Formula; Symmetry; System; Method; Remark; Result
clean Si(001)-(2×1) with its surface layer replaced by As; -; reaction Ga (adatom) + As (top layer) → Ga (top layer) + As (adatom) (an adatom's exchange into the top layer), surface cell area 2.36 nm²; transition-state theory on HSE06-D3(BJ)//r2SCAN+rVV10; not checked against measurements; "log k (base 10, s⁻¹), 400 °C 0.4; log k (base 10, s⁻¹), 600 °C 3.2; log k (base 10, s⁻¹), 800 °C 5.0; log k (base 10, s⁻¹), 1000 °C 6.2"
polar Pca2₁ HfO₂ with cation-site fractions of 6.25% La and 6.25% Nb; -; +2% biaxially strained (001) film, disorder represented by a single Hf₂₈La₂Nb₂O₆₄ SQS, concerted polarization flip along the tetragonal pathway; LDA; "not checked against measurements; the tetragonal structure is distorted"; "end-point energy difference of the switching path (final minus initial) at fixed dopant arrangement -5.3 meV per formula unit; half of the polarisation reversal 2P_s along the c-axis 48.1 μC cm⁻²"
CuAu-I ordered InGaAs2; P-4m2; Be on Ga's site next to a vacancy of As, In and Ga in alternate (001) planes (the real alloy is mostly random), charge 0, atom: In with 3 As at 2.68 to 2.75 Å and 1 In at 3.02 Å, 2.1 Å from the defect; r2SCAN ΔSCF; "such values missed their lab check, which had only other elements; one k-point can split like atoms by about 0.3 eV"; "binding-energy shift of the In 3d photoemission peak from its position in the defect-free material -0.06 eV; initial-state term of ΔEB(In 3d) (defective minus perfect crystal) 0.04 eV; ΔEB(In 3d) due to final-state effects (vs. the pristine host) -0.10 eV"
Al₂O₃-covered GaN(0001); -; "O atom (bonded to 3 Al at 1.74 to 1.83 Å; 3.4 Å from the defect's centre; 1.4 Å into the amorphous Al2O3 from the interface at the N face (000-1) of GaN) at an N dangling bond (backed by three Ga) with O in place of the N (charge 0; 1.2 Å into the GaN from the interface at the N face (000-1) of GaN) in a stack"; HSE; "one small model of the interface; the glass has partly ordered"; IAO atomic charge of oxygen in the electronic ground state -0.90 e
SiH₃SiH₂(ads) on the mixed Ni–Si termination of NiSi(010) (unit cell edges b < a < c); -; -; RPBE//rev-vdW-DF2; the same calculation in rev-vdW-DF2 missed its lab check; formation energy relative to SiH₄(g) and H₂(g) -0.71 eV
a-In-Ga-O (cation ratio In:Ga = 1:2); -; O atom (bonded to 1 In and 2 Ga at 1.84 to 2.16 Å) (the higher in coupling of 2 such), sample 5, generated by quenching, no defect introduced; LAK on r2SCAN geometries; "such values missed their lab check; a learned potential made the glass"; C_Q(¹⁷O) 5.75 MHz
the reaction Si2H6* → SiH3SiH2* + H* on Rh(111) precovered with 1.3 hfac per nm²; -; 1.57 nm² cell, hfac: hexafluoroacetylacetonate; optB88-vdW//rev-vdW-DF2; "not checked against measurements; it may split as it lands"; reaction energy for separately adsorbed reactants and products -2.74 eV
Si–N bond-breaking reaction of Si(OH)F₂-NHSiH₃ (a cluster representing silicon nitride) with F⁻ and NH₄⁺ in water; -; associative route in 1 M pre-associated etchant with 3 extra explicit solvent waters; r2SCAN-D4/SMD//B3LYP-D4; "this method missed its lab check; in ωB97M-V/SMD it lies below a neighboring minimum, so is no barrier from that side"; Gibbs free energy change at 25 °C from the isolated reactants to the third transition state (transfer of hydrogen) -0.2 kJ mol⁻¹
C on Si's site near the interface of nitrided SiO2 on the polar faces of 4H-SiC; -; 0.7 Å into the 4H-SiC from interface 1, the Si face, (0001), of 4H-SiC against nitrided SiO2, at a site bonded to 3 C + 1 N; TASK; "one site in one model; a metastable level in HSE06; the same calculation in HSE06 missed its lab check"; "Et − Ev (0/-1), 4H-SiC 2.31 eV; Et − Ev (-1/-2), 4H-SiC 2.77 eV"
interstitial H near the interface of orthorhombic HfO2(100) on amorphous SiO2; -; 2.8 Å into the amorphous SiO2 from interface 2, bonded to 1 O at charge +1, bonded to 1 Hf + 1 Si at charge -1; HSE; "one site in one model; shallow levels aren't counted; its depth differs with its charge"; "stable charge q for EF at the VBM of orthorhombic HfO₂ 1 e; lowest-formation-energy charge state at the CBM of orthorhombic HfO₂ -1 e"
the gas-phase reaction Ru(Me-amd)2(CO)2 → Ru(Me-amd)2(CO) + CO; -; Me-amd: N,N'-dimethylacetamidinate; a collision-limit estimate on ωB97M(2)//PBE0-D3(BJ) with Lindemann falloff; not checked against measurements; upper bound on the rate constant as log10(k/s⁻¹), 300 °C, 100 Pa N₂ 1.9
gaseous SeH(NiPr2); -; name: (diisopropylamido)hydridoselenium; ωB97M-V//ωB97X-D3(BJ); "not checked against measurements; the ion is at best metastable"; adiabatic ionization potential 7.25 eV
MnCl₂(101̄4) facet; -; reaction Mn(OH)* + Cl* + H2O(g) → Mn(OH)2* + HCl(g) at a top Mn atom (originally bonded to 5 Cl), surface unit cell of 1.58 nm²; rev-vdW-DF2//r2SCAN+rVV10; not checked against measurements; reaction energy of ligand uptake 0.48 eV
Si(110) with a SiO₂ interlayer beneath HfO₂; -; Si dangling bond (backed by three Si, a centre of the Pb family) near the interface, 0.6 Å into the Si from interface 4, the lower (110) face of Si against SiO2, total charge 0, reaction: Si• + H2 → Si-H + H; HISS; "one path at one site in one model; the same calculation in HSE06 missed its lab check"; reaction energy ΔEr with non-interacting reactants and non-interacting products 1.04 eV
the aqueous conversion of [CdBr(H2O)5]⁺ (distorted octahedral, singlet) to [CdBr(H2O)4]⁺ (trigonal bipyramidal, singlet); -; balanced by liquid water; ωB97M-V/SMD//B3LYP-D4 with no outer waters; not checked against measurements; ΔG°(25 °C) 4.3 kJ mol⁻¹
adsorbate-free Si₀.₅Ge₀.₅(100) with p(2×2) dimer buckling; -; one impact of a neutral 15 eV Ar atom, incident along the normal, aimed at a point 0.1 Å from the highest atom, which is Ge, on a line that passes 0.09 Å from Ge at the top and 1.84 Å from Ge 1.7 Å below the top, slab at 0 K, depths below the host's highest atom, negative above it; r2SCAN molecular dynamics; one trajectory, not a mean; "projectile's kinetic energy 1.3 fs into the simulation 15.00 eV; projectile's kinetic energy 8.9 fs into the simulation 14.88 eV; projectile's kinetic energy 16.7 fs into the simulation 14.14 eV; projectile's kinetic energy 24.8 fs into the simulation 10.83 eV; projectile's kinetic energy 32.9 fs into the simulation 2.56 eV; projectile's kinetic energy 46.9 fs into the simulation 0.58 eV"
SiH₂I₂ adsorbate on a clean GaAs(110) substrate; -; coverage 0.74 per nm², reacted: split into SiH2I (on As) and I (on Ga), 1 I-Si bond opened; rev-vdW-DF2//r2SCAN+rVV10; "the same calculation in r2SCAN+rVV10 missed its lab check; other products may be lower"; adsorption energy of the reacted state relative to the gas-phase molecule (negative if exothermic) -1.49 eV
loss of one N atom from adsorbed N₂O to the Ru(0001) surface, leaving NO* and N*, at a CH₂CHCHCH₂ precoverage of 2.0 per nm²; -; 1.02 nm² surface supercell; rev-vdW-DF2; "this method missed its lab check on clean surfaces' barriers; the clean surface's value is doubtful"; transition-state energy relative to that on the clean surface, both referenced to the gas phase -0.17 eV
SiH₃Cl_ad on the Si termination of tetragonal WSi₂(112) already bearing Br adatoms at an areal density of 6.4 nm⁻²; -; 1.24 nm² surface supercell; rev-vdW-DF2; "the surface itself rearranges; the layer has a lower arrangement that the search missed"; "longest silicon-hydrogen bond length in the adsorbate 1.49 Å; length of the Si–Cl bond in the adsorbed state 2.08 Å"
polar orthorhombic zirconia; -; substitutional niobium impurity at the zirconium site; HSE; "less sure for a partly filled d or f shell; the carriers may be the host's own; a charge may not be stable; the host's gap may be too narrow; this method missed its lab check"; "(-1/-4) CTL above the VBM 5.21 eV; (-1/-4) CTL below the CBM 0.32 eV"
amorphous In-Zn oxide (In:Zn = 5:1); -; "O atom (bonded to 4 In; 3.23 Å from the defect) at an O vacancy (charge 0; the missing O was bonded to 3 In; nearest metals In at 1.8 Å, In at 1.9 Å, In at 2.4 Å, Zn at 3.0 Å and In at 3.8 Å)"; HSE06 on r2SCAN geometries; "such values missed their lab check; a learned potential made the glass"; C_Q(¹⁷O) 1.42 MHz
Si/Ti-terminated TiSi(210) with one Si atom 0.7 Å below the surface replaced by Ru; -; lattice constants b < c < a; rev-vdW-DF2; -; "vertical offset of Ru above the highest atoms of the clean substrate -0.70 Å; Ru offset from the lattice site 0.04 Å; minimum Ru–Ti interatomic distance 2.39 Å; minimum Ru–Si interatomic distance 2.47 Å; net charge on ruthenium (Bader partitioning) -1.41 e; maximum host-atom displacement 0.12 Å"
2×1 reconstruction of the clean Ge(001) surface; -; "reaction SnH4(g) → SnH3* + H* (dissociative adsorption; SnH3 goes to the Sn atom and H to the Ge atom) at the two atoms of one dimer (bare Ge and bare Sn), surface cell area 2.56 nm²"; r2SCAN+rVV10; "this method missed its lab check on barriers; one fragment hasn't reached its own site"; "activation barrier from the adsorbed state 0.19 eV; energy of the transition state above the separated reactants -0.40 eV; energetic span δE, max(Ej − Ei) with state j after state i 0.19 eV"
4H-silicon carbide; -; missing silicon atom adjacent to an oxygen interstitial defect, at a hexagonal (h) Si lattice site, total spin moment 0 μB in the 0 charge state and 1 μB in the -1 charge state; r²SCAN; "the same atoms are lower as another defect; the spin is unsure; may be a broken-symmetry spin state; such energies were too low in their lab check"; "vertical emission energy for radiative capture of an electron by the defect in charge state 0 0.66 eV; vertical photoionisation energy for electron release from charge state -1 1.41 eV; vertical emission energy for radiative capture of a hole by the defect in charge state -1 1.20 eV; vertical absorption energy for exciting a valence band electron to the defect at charge 0 1.94 eV"
bare (101̄0) face of AlN; -; Ru atom (bonded to 5 C, and to 2 N and 2 Al of the surface) of adsorbed RuCp2 (with a ligand detached from its metal), θ = 1.08 nm⁻²; PBEsol ΔSCF on r2SCAN+rVV10 geometries; "not checked against measurements; partly dissociated, with a bond stretched by over 18%; less sure for a transition metal in a compound"; core-level Ru 3d5/2 binding-energy shift (relative to Ru bonded to 10 C in gaseous RuCp2) 0.25 eV
loss of one O atom from adsorbed HCOOH to the Ir(211) surface, leaving CHOH* and O*, at a CO precoverage of 9.1 per nm²; -; 1.09 nm² surface supercell; RPBE//rev-vdW-DF2; "the barrier may be too high, as the path starts above the reactants' lowest state; the reactant is unbound in this method, so this means little"; energy barrier for the surface reaction from the adsorbed initial state 1.80 eV
surface reaction cyclo[C(CH₂CH₃)(SiI₃)CHCHCHCH](ads) → cyclo[C(CH₂CH₃)(SiI₂)CHCHCHCH](ads) + I(ads) on CoSi₂(110) with mixed Co/Si termination; -; -; harmonic transition-state theory on RPBE//rev-vdW-DF2; further bonds break past the saddle; "log10 of the reverse rate constant in s⁻¹ at 300 °C, per site at unit coverages 3.4; log10 of the reactive sticking coefficient at 300 °C -10.4"
Al(EtCp) adsorbed on Al-terminated NiAl(100); -; -; rev-vdW-DF2; "this method missed its lab check on binding energies; an adsorbate's ring lies on the surface, and has nearly left its metal"; "harmonic ΔG_ads at 200 °C, 10 Pa -1.18 eV; harmonic ΔG_ads at 300 °C, 10 Pa -0.86 eV; harmonic ΔG_ads at 400 °C, 10 Pa -0.55 eV"
SiBr₂I* → SiBrI* + Br* on the Si/Ti-terminated C54-TiSi₂(131) surface (lattice parameters a < b < c); -; -; harmonic transition-state theory on optB88-vdW//rev-vdW-DF2; "the same calculation in rev-vdW-DF2 missed its lab check on barriers; a bond is so stretched that an adsorbate may be little more than its pieces"; log10 of the reverse rate constant in s⁻¹ at 300 °C, per site at unit coverages 1.1
cubic yttrium oxide; Ia3̄, #206; substitutional fluorine impurity at the oxygen site adjacent to a hydrogen interstitial defect, charge 0, C1 symmetry, local vibrational mode: the highest of 3; r²SCAN; -; "fraction of the mode's kinetic energy localized on the defect's H atom 0.98; angle between ⟨111⟩ and the displacement of the defect H atom 11 deg"
adsorbate-free cubic-phase TaN(100) with structural distortion; -; B atom (bonded to 3 Cl, and to N of the surface) of intact adsorbed BCl3, θ = 0.65 nm⁻²; PBEsol ΔSCF on r2SCAN+rVV10 geometries; "its lab check passed, but had no case like this; the thin slab distorts; the surface is metastable, as it has a lower form; the slab is probably too thin, so it may be 0.4 eV off; a bond of the surface opens"; BE(B 1s) relative to the Fermi edge with single-line experimental calibration 192.99 eV
wurtzite zinc oxide; -; substitutional tellurium impurity at the oxygen site, M_tot = 0 μ_B at q = +4, M_tot = 1 μ_B at q = +3, metastable state at q = +3; HSE; "the same atoms are lower as another defect; a lower electronic state was found; one charge is never the lowest (negative U); an unsure charge correction; one vibration describes it poorly; from an extrapolated curve; such barriers missed their lab check, and real ones can be far lower"; classical e⁻ capture barrier (CCD curve crossing, q_initial = +4) 0.47 eV